Computed values

## intermetallic Y12Ni6Sn (Im-3), Pd_Ni, 1-in-12 replacement
GGA-PBEsol results
energy of substitution: -0.77 eV

## AgCu2AlIn3 (Amm2)
r2SCAN meta-GGA results
formation energy per atom: 0.11 eV/atom

## intermetallic Mo2CoAl9 (P1)
AM05 results
DOS near E_F (about ±0.4 eV): 0.516 states/eV per atom

## Ti2MoCo2IrSi3 (Pm)
TM results
remark: doubtful: it includes the strain energy of another functional's geometry
formation energy per atom: -0.81 eV/atom